Computed values

| formula | space group | system | functional | remark | result |
|---|---|---|---|---|---|
| an isolated pair of neutral Pd and Cd atoms | - | lowest electronic state found, relative to the separate atoms | scalar-relativistic PBE0 | not checked against measurements | interatomic potential at 2.4 Å -0.847 eV |
| monoclinic HfO2 | P2_1/c | Nb_Hf-V_O associate, O sublattice position coordinated by 3 Hf atoms, mean separation 2.08 Å, total spin magnetization 1 μB (charge state -2), 2 μB (charge state -3), metastable state of the -2 defect | hybrid DFT (HSE06) | a lower electronic state was found; the spin is unsure; the host also self-traps holes; such values missed their lab check | PL band width W(0 K) for hole capture by the -3 state 0.41 eV |
| (01-12) surface of α-AlF3 at its pentacoordinate site | - | reaction Al* + 3 F* → Al vacancy + AlF3(g) at a top Al atom (originally bonded to 5 F), surface area of 1.92 nm² per cell | rev-vdW-DF2//r2SCAN+rVV10 | not checked against measurements | E_des(etch product) 4.76 eV |
| Ru(C2H5)(CO)_ads on ruthenium (10-11) | - | - | rev-vdW-DF2 | - | sum of net atomic Bader charges over the adsorbate -0.40 e; change in work function due to adsorption of one adsorbate per 0.93 nm² -0.76 eV; harmonic ν_max of the adsorbate 3078 cm^-1 |